Simulation summary

DFT (r2SCAN) run on tetragonal Ti₂MoNi₉ in P4/mmm finished: absorptive part of the interband relative permittivity at 3 eV = 23, absorptive part of the interband relative permittivity at 5 eV = 6.7